First-principles data

| formula | symmetry | system | theory | remark | magnetic moment [μ_B/atom] | expt. |
|---|---|---|---|---|---|---|
| MnRh₂Al₃ | P4/mmm | (101) slab, 11.2 Å thin film | BLYP | - | 0.35 | - |
| KLaYMnO₅ | Imm2 | - | optB86b-vdW | - | 0.44 | - |
| MnPbTeO₆ | P312 | - | GGA-PBEsol | not the ground state | 0.33 | - |
| VS | Pnma | (010) slab, 4.7 Å thin film | GGA-PBEsol | - | 0.18 | - |
| RhCo₂Ni | P4mm | (110) slab, 7.2 Å thin film | GGA-PBEsol | - | 1.24 | - |
| Rb₂NiCl₅ | I4mm | (100) slab, 14.1 Å thin film | vdW-DF2 | - | 0.12 | - |
| half-Heusler MnPtSn | - | - | HSE | - | 1.44 | saturation moment per atom = 1.17 μB (C1b) |
| RuFeRhGa | F-43m | (110) surface, 4.2 Å film | r²SCAN | - | 1.27 | - |
| Zr₃MnIn₆ | Pm | - | GGA-PBEsol | - | 0.31 | - |
| NpSe₃ | P2₁/m | freestanding sheet, 2L | r²SCAN+D3(BJ) | - | 0.75 | - |
| Fe3Co2 | P4/mmm | (101) surface, 11.0 Å film | r²SCAN | - | 2.48 | - |
| Hf₂CrB₆ | P6/mmm | (101̄0) slab, 4.6 Å thin film | r²SCAN | - | 0.22 | - |
| TiVO₄ | Imm2 | (010) slab, 5.6 Å thin film | r²SCAN | - | 0.17 | - |
| Mn₂Pd₃ | I4/mmm | (101) slab, 9.0 Å thin film | DFT-LDA | not the ground state | 1.83 | - |
| Mn3PtNi4 | C2/m | - | r²SCAN | - | 1.83 | - |
| K2TiF5 | Immm | (100) surface, 9.9 Å film | GGA-PBEsol | - | 0.12 | - |
| Sc₅Co₄Sn | P4/mmm | - | HSE | doubtful | 0.14 | - |
| La2Ni2O5 | C2/c | - | N12 | - | 0.18 | - |
| CoPtNi2Al2 | P4mm | (110) surface, 6.0 Å film | r²SCAN | - | 0.36 | - |
| BaAg₂VS₄ | I222 | (010) slab, 10.5 Å thin film | GGA-PBEsol | - | 0.12 | - |
| FeNiZn₂ | P4/mmm | (110) slab, 7.4 Å thin film | vdW-DF2 | - | 0.55 | - |
| IrCo4 | I4/m | (110) surface, 7.9 Å film | PBEsol+SOC | - | 1.50 | - |
| Nb₄SiBi₂ | - | slab model of the (100) surface, roughly 10 angstroms thick, using the ordered phase's crystallographic axes, outermost niobium atoms replaced by vanadium | HSE03 | - | 0.27 | - |
| Ca2MnBr6 | C2/m | sheet, 1 layer | r²SCAN+rVV10 | - | 0.56 | - |